At the PBEsol + a Boltzmann-Landauer line model level, a polycrystalline fcc Rh interconnect line with no liner (trench twice as deep as wide, 295 K, diffuse walls, grains as long as the conductor is wide) (remark: not checked against measurements; some of the line model's inputs missed their lab checks) shows a resistance per length (8 nm wide trench) of 961 Ω/μm, a resistance per length (10 nm wide trench) of 532 Ω/μm, a resistance per length (15 nm wide trench) of 187 Ω/μm, a resistance per length (20 nm wide trench) of 91.4 Ω/μm and a resistance per length (50 nm wide trench) of 10.7 Ω/μm.
According to LAK + a Boltzmann-Landauer line model, a polycrystalline CsCl-type IrAl wire with 2 nm of insulating liner (depth-to-width ratio 2, at 295 K, specularity p = 0, grain length equal to conductor width) (remark: not checked against measurements; some of the line model's inputs missed their lab checks; the grain boundaries' resistance may not be converged) has a resistance per length (10 nm wide trench) of 19000 Ω/μm, a resistance per length (15 nm wide trench) of 3750 Ω/μm, a resistance per length (20 nm wide trench) of 1340 Ω/μm and a resistance per length (50 nm wide trench) of 69.5 Ω/μm.